Simulation summary

r²SCAN+U predicts that NiTi(PO$_4$)$_2$ (P2$_1$/m, #11) (element: O) has an E$_f$(V_O) at the surface of 4.16 eV.

r2SCAN meta-GGA gives Ag$_6$Mo$_2$O$_9$ (R$\bar{3}$m, #166) (element: O) an E$_f$(V_O) at the surface of -0.16 eV.

r2SCAN meta-GGA gives Na$_2$ZnNiO$_4$ (P2/c, #13) (element: O) an E$_f$(V_O) at the surface of 1.26 eV.

r²SCAN+U gives FeScSi$_2$O$_7$ (C2, #5) (element: O) an E$_f$(V_O) at the surface of 4.49 eV.

r²SCAN+U gives LiMoO2 (R-3m) an E$_f$(V_O) at the surface of 4.98 eV.

r2SCAN meta-GGA predicts that NiHf11O24 (P-1) (element: O) has an E$_f$(V_O) at the surface of -0.29 eV.

r²SCAN+U predicts that Fe$_3$CrV$_4$O$_{16}$ (C2, #5) has an E$_f$(V_O) at the surface of 2.09 eV.

r2SCAN meta-GGA gives Tl$_2$WO$_6$ (P321, #150) (element: O) an E$_f$(V_O) at the surface of -0.70 eV.

r²SCAN+U predicts that InWO$_4$ (Cmmm, #65) (element: O) has an E$_f$(V_O) at the surface of 4.28 eV.

r²SCAN+U predicts that RhTi23O48 (Cm) (element: O) has an E$_f$(V_O) at the surface of 3.43 eV.

r²SCAN+U gives B-V$_2$O$_5$ (C2/c, #15) (element: O) an E$_f$(V_O) at the surface of 1.66 eV.

r²SCAN+U gives Co2Mn4O11 (P-1) (element: O) an E$_f$(V_O) at the surface of 1.03 eV.

r²SCAN+U gives WTeO$_6$ (P$\bar{3}$m1, #164) an E$_f$(V_O) at the surface of -0.68 eV.

r²SCAN+U predicts that MgW2O6 (Pmn21) has an E$_f$(V_O) at the surface of 4.27 eV.

r²SCAN+U with 0 eV on Mn predicts that KMn$_2$(PO$_4$)$_3$ (R$\bar{3}$c, #167) (element: O, u: Mn 0) has an E$_f$(V_O) at the surface of 0.55 eV.

r²SCAN+U gives Ni$_2$TiSi$_2$O$_8$ (P2$_1$/c, #14) (element: O) an E$_f$(V_O) at the surface of 4.51 eV.

r²SCAN+U predicts that Sr$_2$FeAlO$_5$ (Ima2, #46) (element: O) has an E$_f$(V_O) at the surface of 2.14 eV.

r2SCAN meta-GGA predicts that CoSc$_{10}$AlTa$_2$Nb$_{10}$O$_{48}$ (P1, #1) (element: O) has an E$_f$(V_O) at the surface of 1.37 eV.

r2SCAN meta-GGA predicts that Ba$_3$PaTa$_5$O$_{18}$ (P321, #150) (element: O) has an E$_f$(V_O) at the surface of 5.75 eV.

r²SCAN+U gives CoVO$_4$ (Cmcm, #63) (element: O, face: (1 1 2)) an E$_f$(V_O) at the surface of -0.44 eV.

r2SCAN meta-GGA gives Ba$_3$ZnO$_4$ (R$\bar{3}$c, #167) an E$_f$(V_O) at the surface of 4.21 eV.

r²SCAN+U predicts that CrTi$_{23}$O$_{48}$ (Cm, #8) (element: O) has an E$_f$(V_O) at the surface of 3.32 eV.

r²SCAN+U predicts that CrVO4-type FeVO$_4$ has an E$_f$(V_O) at the surface of 2.54 eV.

r²SCAN+U gives CuVO3 (Pnma) (element: O) an E$_f$(V_O) at the surface of 2.90 eV.

r2SCAN meta-GGA predicts that Nd2Te3O12 (P-3m1) (element: O) has an E$_f$(V_O) at the surface of -0.22 eV.

r2SCAN meta-GGA gives Ba$_3$Ag$_2$Sc$_2$O$_5$Te$_2$ (I4/mmm, #139) (element: O) an E$_f$(V_O) at the surface of 6.34 eV.

r²SCAN+U gives MgFe$_5$V$_6$O$_{24}$ (P$\bar{1}$, #2) (element: O) an E$_f$(V_O) at the surface of -0.06 eV.

r2SCAN meta-GGA gives La$_2$Th$_2$UO$_{10}$ (R$\bar{3}$m, #166) (element: O, face: (0 0 1)) an E$_f$(V_O) at the surface of 3.33 eV.

r²SCAN+U gives Ca$_2$FeAlO$_5$ (Pmc2$_1$, #26) (element: O) an E$_f$(V_O) at the surface of 2.98 eV.

r²SCAN+U with 1.7 eV on Mo gives NaMo$_2$(PO$_4$)$_3$ (C2, #5) (element: O, u: Mo 1.7) an E$_f$(V_O) at the surface of 3.64 eV.

r2SCAN meta-GGA gives BiScO$_4$ (P2/c, #13) (element: O) an E$_f$(V_O) at the surface of -0.07 eV.

r²SCAN+U gives NiRe$_2$O$_8$ (P$\bar{3}$m1, #164) (element: O) an E$_f$(V_O) at the surface of 3.78 eV.